GGA-PBEsol run on tetragonal C1 Ge4 Sn1 (I4̄m2) finished: lowest zone-center optical phonon frequency (negative if imaginary) = 46.08 cm-1
GGA-PBEsol run on Ni4Au (R-3m), at 4 GPa finished: lowest zone-center optical phonon frequency (negative if imaginary) = 60.72 cm-1
GGA-PBEsol run on RbNa2SbO4 (I-42m), +2% biaxial strain in the (001) plane finished: lowest zone-center optical phonon frequency (negative if imaginary) = 96.92 cm-1, mean electronic dielectric constant ε∞ = 2.912, directionally averaged long-wavelength refractive index = 1.706, signed birefringence (nε − nω) = 0.019
r²SCAN run on AcAgOS (P4/nmm) finished: lowest zone-center optical phonon frequency (negative if imaginary) = 36.79 cm-1